We ran r2SCAN on HSE06 geometries on Ti on Hf's site next to a vacancy of O in HfO2 (Pca21) (charge +1, spin 1/2, on the O site with 4 Hf at a mean 2.18 Å, about C1 symmetry, nucleus: O with 1 Ti at 1.91 Å and 2 Hf at 2.12 to 2.13 Å, 1.91 Å from the atom with the most spin) (remark: the electron may be partly the host's own) and found that its electric quadrupole interaction constant eQV_zz/h of O-17 is 1.51 MHz and its ∫(ρ↑ − ρ↓) dV over the atom's Voronoi cell is -0.006 electrons.